DFT results

InRh₂Zn (Fm-3m)
functional: CHGNet 0.3.0 (machine-learned potential)
volume: 15.5 Å³ per atom

AlIn₂P₂Sb (Cm)
functional: PBEsol
volume: 26.2 Å³ per atom

Ba₂CaS₄Sr (P2/m)
functional: r2SCAN
volume: 29.1 Å³ per atom

TaNb3Cr8 (P-4m2)
functional: MS-PBEl
volume: 13.6 Å³ per atom